First-principles data

Ag2 Mg3 Rh1 [P4/mmm] by PET-MAD-S 1.6 (machine-learned potential) (remark: without LO-TO splitting) => maximum zone-center phonon frequency (no LO-TO splitting) 323 cm-1
ZnIn2Se4 (zinc indium selenide) [P-42m], P dopant on a Se site (P_Se), substituted fraction x = 1/16 by r2SCAN meta-GGA => length of lattice vector a 5.800 Å, unit cell dimension c 5.707 Å, average nearest-neighbor distance at the 3-coordinate dopant site 2.469 Å, ΔV/V (per-atom volumes) 0.064 %
ordered CsMg0.5Zn0.5AgS2 [C222] by optB88-vdW => heat of formation -1.08 eV per atom
Ca1 Ge1 Zn1(11-20) slab [P6_3/mmc], d_slab = 4.2 Å by r2SCAN+rVV10 => electron work function 3.29 eV